Task: estimate the r2SCAN meta-GGA result for an O atom (bonded to 1 In and 2 Ga; 3.11 Å from the defect) (the lower in shift of 2 such) at an O vacancy holding one H (charge -1; as H on metal; the missing O was bonded to 3 In and 1 Zn; nearest metals Zn at 1.6 Å, In at 1.9 Å, In at 2.4 Å, In at 2.4 Å and Ga at 3.5 Å) in amorphous InGaZnO4 (remark: not checked against measurements; a learned potential made the glass; metals trap two of the electrons, and in HSE06 such forms are almost never as stable as charge +1; without the cell's charged background, about 0.2 eV higher per unit of positive charge; with the core hole its sign may differ).
Answer: O 1s BE shift (initial state only) vs. mean O BE of the defect-free film 0.00 eV and O 1s BE shift (initial state only, same atom, defective minus pristine) 0.12 eV